Crystal & System & Method & Remark & Energy cost of removal at the easiest site found, with any ligands abstracted from the surface [eV] \\
\hline
initially clean Si(100)-p(2×2) with buckled dimers after adsorption of 5.1 H atoms per nm² & removal of one surface atom as SiH4(g), surface area of 1.18 nm² per cell & r2SCAN+rVV10 & not checked against measurements; an upper bound & 5.83 \\
bare Si0.5Ge0.5(100), with buckled dimers (p(2×2)) & removal of one surface atom as Ge(g), surface area of 1.23 nm² per cell & r2SCAN+rVV10 & not checked against measurements; an upper bound; one random arrangement of the alloy & 5.24 \\